Computed values

optB86b-vdW predicts that NiPt5Cu4Ga2 (C2/m) has an electronic DOS in a window of about ±0.4 eV centered on the Fermi energy of 0.449 states/eV per atom.
HSE06 predicts that antiperovskite ZnNi$_{3}$C has an electronic DOS in a window of about ±0.4 eV centered on the Fermi energy of 0.534 states/eV per atom.
HSE03 predicts that AlPtY$_{2}$ (Amm2, No. 38) has an electronic DOS in a window of about ±0.4 eV centered on the Fermi energy of 0.739 states/eV per atom.
PBEsol gives TiNb2Al9 (Fmmm) an electronic DOS in a window of about ±0.4 eV centered on the Fermi energy of 0.284 states/eV per atom.
WC gives Y$_{6}$Si$_{3}$TeS$_{2}$ (C2/m, No. 12) an electronic DOS in a window of about ±0.4 eV centered on the Fermi energy of 0.290 states/eV per atom.
BEEF-vdW predicts that Nb$_{2}$HfSnS$_{8}$ (P2/m, No. 10) has an electronic DOS in a window of about ±0.4 eV centered on the Fermi energy of 0.462 states/eV per atom.
HSE06 predicts that RuCuAl4 (P4/mcc) (remark: doubtful) has an electronic DOS in a window of about ±0.4 eV centered on the Fermi energy of 0.376 states/eV per atom.
r2SCAN+SOC gives LaCaBa$_{10}$ (I4/mmm, No. 139) an electronic DOS in a window of about ±0.4 eV centered on the Fermi energy of 1.455 states/eV per atom.
PBEsol predicts that Ag$_{2}$O (Pnma, No. 62) has an electronic DOS in a window of about ±0.4 eV centered on the Fermi energy of 0.253 states/eV per atom.
HISS predicts that Ag$_{2}$CuPd$_{3}$O$_{6}$ (P2/m, No. 10) has an electronic DOS in a window of about ±0.4 eV centered on the Fermi energy of 0.228 states/eV per atom.
r2SCAN+D3(BJ) predicts that ordered YSn$_{0.5}$Ge$_{0.5}$ (Pm, No. 6) has an electronic DOS in a window of about ±0.4 eV centered on the Fermi energy of 0.479 states/eV per atom and a ΔE$_{mix}$ vs. Cmcm YSn and Cmcm YGe of 29.04 meV/atom.
LDA gives Na (P63/mmc) an electronic DOS in a window of about ±0.4 eV centered on the Fermi energy of 0.436 states/eV per atom.
r2SCAN+rVV10 predicts that ReO3 (P4/mmm) has an electronic DOS in a window of about ±0.4 eV centered on the Fermi energy of 0.217 states/eV per atom and an energy relative to the Pm$\bar{3}$m phase of -3.11 meV/atom.
r2SCAN+rVV10 gives Ni3Se4O2 (R3) an electronic DOS in a window of about ±0.4 eV centered on the Fermi energy of 0.456 states/eV per atom, a Hill-averaged shear modulus G$_{H}$ of 19.11 GPa, a Young's modulus (Voigt–Reuss–Hill average) of 53.51 GPa, a maximum zone-centre vibrational frequency of the computational cell of 674.9 cm-1 and a VRH Poisson's ratio of 0.400.
PBEsol gives ordered Ba$_{0.75}$Sr$_{0.25}$GaSi (P$\bar{6}$m2, No. 187) (uniaxial strain ε = -2.25% along [0001]) an electronic DOS in a window of about ±0.4 eV centered on the Fermi energy of 0.463 states/eV per atom, an elastic strain energy of 3.058 meV/atom and a longitudinal stress in uniaxial tension (+) or compression (−) of -1.734 GPa.
PBEsol gives Sn$_{3}$ScLu$_{2}$O$_{6}$ (C2/m, No. 12) an electronic DOS in a window of about ±0.4 eV centered on the Fermi energy of 0.128 states/eV per atom.
HSE06 predicts that PtSr$_{4}$ (P2/m, No. 10) has an electronic DOS in a window of about ±0.4 eV centered on the Fermi energy of 0.658 states/eV per atom.
PBEsol gives MnWNbTa (Imm2, No. 44) an electronic DOS in a window of about ±0.4 eV centered on the Fermi energy of 0.629 states/eV per atom and a maximum zone-centre vibrational frequency of the computational cell of 241.3 cm-1.
r2SCAN gives Pt$_{3}$Ir$_{6}$ZrHf$_{2}$ (C2/m, No. 12) (under biaxial strain of -0.75% in the (001) plane) an electronic DOS in a window of about ±0.4 eV centered on the Fermi energy of 0.461 states/eV per atom, an elastic strain energy of 3.499 meV/atom and a ⟨σ$_{∥}$⟩ (tension positive) of -4.906 GPa.
r2SCAN predicts that Al$_{2}$Co (P4/mmm, No. 123) has an electronic DOS in a window of about ±0.4 eV centered on the Fermi energy of 0.393 states/eV per atom and a maximum zone-centre vibrational frequency of the computational cell of 417.5 cm-1.
LDA gives Pt3Al (I4/mcm) an electronic DOS in a window of about ±0.4 eV centered on the Fermi energy of 0.487 states/eV per atom.
r2SCAN+rVV10 predicts that Ni$_{2}$RhSc (P4/mmm, No. 123) has an electronic DOS in a window of about ±0.4 eV centered on the Fermi energy of 0.758 states/eV per atom, a spin polarization near E$_{F}$ of -34.53 % and a maximum local spin moment of 0.545 Bohr magnetons.
In experiments on ScRu (Pm-3m), the Young's modulus is 155 GPa (B2). PBEsol gives B2 ScRu (Pm-3m) an electronic DOS in a window of about ±0.4 eV centered on the Fermi energy of 0.916 states/eV per atom, a Hill-averaged shear modulus G$_{H}$ of 58.22 GPa, a Young's modulus (Voigt–Reuss–Hill average) of 155.4 GPa, an elastic constant C$_{11}$ of 261.5 GPa, an elastic constant C$_{12}$ of 104.0 GPa and an elastic constant C$_{44}$ of 47.48 GPa.
HSE12s gives AlIn$_{5}$N$_{3}$P$_{3}$ (P3m1, No. 156) (under +3.6% shear between [0001] and [1$\bar{1}$00]) an electronic DOS in a window of about ±0.4 eV centered on the Fermi energy of 0.038 states/eV per atom, an elastic strain energy of 2.790 meV/atom and a τ of 1.296 GPa.
HSE06 gives ordered YTiSn$_{0.75}$Ge$_{0.25}$ (I4mm, No. 107) an electronic DOS in a window of about ±0.4 eV centered on the Fermi energy of 0.411 states/eV per atom, a spin polarization near E$_{F}$ of -18.30 % and a maximum local spin moment of 0.934 Bohr magnetons.
LDA gives SrCa3Pb6Ga2 (R3m) (remark: doubtful) an electronic DOS in a window of about ±0.4 eV centered on the Fermi energy of 0.505 states/eV per atom.
HISS predicts that Ni$_{2}$LiGe (Immm, No. 71) has an electronic DOS in a window of about ±0.4 eV centered on the Fermi energy of 0.396 states/eV per atom.
r2SCAN gives NbRh2Zn (Fmmm) an electronic DOS in a window of about ±0.4 eV centered on the Fermi energy of 0.365 states/eV per atom.
HISS predicts that AlB2-type TiB$_{2}$ has an electronic DOS in a window of about ±0.4 eV centered on the Fermi energy of 0.104 states/eV per atom.
PBEsol predicts that Y2ZrZn3 (C2/m) has an electronic DOS in a window of about ±0.4 eV centered on the Fermi energy of 0.915 states/eV per atom.
PBEsol+D3(BJ) gives In$_{6}$AsP$_{2}$Sb$_{3}$ (C2/m, No. 12) an electronic DOS in a window of about ±0.4 eV centered on the Fermi energy of 0.483 states/eV per atom.
HSE12 predicts that Pt$_{2}$MnMg (Pmmm, No. 47) (at 1.5 gigapascals) has an electronic DOS in a window of about ±0.4 eV centered on the Fermi energy of 0.191 states/eV per atom and a maximum local spin moment of 4.479 Bohr magnetons.